Simulation summary

[r2SCAN] Cs2FCl in R-3m, +2.4% biaxial strain in the (0001) plane: elastic strain energy = 2.294 meV/atom, mean in-plane stress (negative in compression) = 0.513 GPa